When Sr2SnS5 (monoclinic) is measured, the band gap is 2.38 eV. Sr2SnS5 in P21212 was studied in HSE06, where its calculated energy gap equals 2.27 eV.
Within r2SCAN, Sr10CuRu4O20 in I4/m is found to have a dNN(Ru–O) of 1.87 Å, a dNN(Cu–O) of 2.02 Å and a dNN(Sr–O) of 2.43 Å.
YRu2SiP in I4mm was studied in r2SCAN, where its colour parameter L* equals 72, its a* value equals -1, its colour coordinate b* equals 6 and its C* equals 6.
Fe2SbCl8 in C2/m, monoclinic was studied in r2SCAN+U+rVV10, where its abs(m_spin) on Fe (SOC) equals 3.59 μB.